First-principles data

| Compound | Symmetry | Case | Functional | Principal ¹⁴N hyperfine value (smallest in size) [MHz] | Principal ¹⁴N hyperfine value (middle in size) [MHz] | Principal ¹⁴N hyperfine value (largest in size) [MHz] | Core-polarization part of the isotropic ¹⁴N hyperfine coupling [MHz] |
|---|---|---|---|---|---|---|---|
| wurtzite AlN | P63mc | Ge on Al's site next to a vacancy of N, charge -3, spin 1/2, about Cs symmetry, nucleus: N with 3 Al at 1.79 to 1.81 Å, 2.72 Å from the atom with the most spin, mean of 2 alike | HSE06 hybrid DFT | 18.7 | 18.8 | 32.5 | -4.29 |